{"compound": "B3 BeTe", "system": "tin-for-tellurium substitution, 1 of 27 replaced", "method": "DFT-PBEsol", "remark": "doubtful", "substitution energy [eV]": 3.19}
{"compound": "BiTeO₄", "space_group": "P1", "system": "lead-for-bismuth substitution (site 3 of 3), 1 of 8 replaced", "method": "DFT (LDA)", "remark": "doubtful: it includes the strain energy of another functional's geometry", "substitution energy [eV]": 1.35}
{"compound": "SnAu₂BaS₄", "space_group": "I222", "system": "chlorine-for-sulfur substitution, 1 of 16 replaced", "method": "DFT-HSE06", "remark": "doubtful: it includes the strain energy of another functional's geometry", "substitution energy [eV]": 0.40}
{"compound": "Cu2HgSiS4", "space_group": "Pmn21", "system": "Ga substituting for Hg, 1 in 4", "method": "DFT-r2SCAN", "substitution energy [eV]": 0.08}
{"compound": "HfPt₃La₂Ge₄", "space_group": "C222", "system": "antimony-for-germanium substitution (site 1 of 3), 1 of 12 replaced", "method": "DFT-r2SCAN", "substitution energy [eV]": 0.57}
{"compound": "Hf3Si2", "space_group": "P4/mbm", "system": "Bi substituting for Si, 1 in 12", "method": "DFT-PBEsol", "substitution energy [eV]": 2.52}
{"compound": "MgNa₄Ge₂Se₆", "space_group": "C2", "system": "calcium-for-sodium substitution (site 4 of 4), 1 of 8 replaced", "method": "DFT-PBEsol", "substitution energy [eV]": -0.93}
{"compound": "Al₄CuNi₃", "space_group": "Pmmm", "system": "germanium-for-aluminum substitution (next to 8 Ni), 1 of 16 replaced", "method": "r2SCAN+SOC", "substitution energy [eV]": 1.29}
{"compound": "Pt7Cu", "space_group": "Fm-3m", "system": "In substituting for Cu, 1 in 4", "method": "DFT-r2SCAN", "remark": "doubtful", "substitution energy [eV]": -1.24}
{"compound": "Ta₂TiZrN₄", "space_group": "Pmm2", "system": "niobium-for-zirconium substitution, -1% biaxial strain in the (001) plane (indexed on the ordered cell), 1 in 4", "method": "DFT-PBEsol", "substitution energy [eV]": 0.90}
{"compound": "δ′-NbN", "system": "platinum-for-niobium substitution, 1 of 18 replaced", "method": "TM", "remark": "doubtful: it includes the strain energy of another functional's geometry", "substitution energy [eV]": 5.26}
{"compound": "K2AuP", "space_group": "Cmcm", "system": "Se substituting for P, 1 in 8", "method": "DFT-PBEsol", "remark": "doubtful", "substitution energy [eV]": -0.26}